Compound  Symmetry  Theory  Result
FeIr₂Zr₃  Cmmm  r2SCAN meta-GGA  absolute local spin moment on Zr including SOC 0.16 μ_B; absolute local spin moment on Fe including SOC 2.02 μ_B; net spin magnetisation including spin-orbit coupling 1.57 μB per formula unit
AlAu₃Ba₄  Pmm2  r2SCAN meta-GGA  DOS at the Fermi level (SOC included) 0.65 per eV per atom
AgAlLaY  F-43m  r2SCAN meta-GGA  NN La–Ag separation 3.24 Å; NN La–Al separation 3.24 Å; NN Y–Ag separation 3.24 Å
Ni₂PtSc₈  C2/m  r2SCAN meta-GGA  ΔE_f -0.47 eV atom⁻¹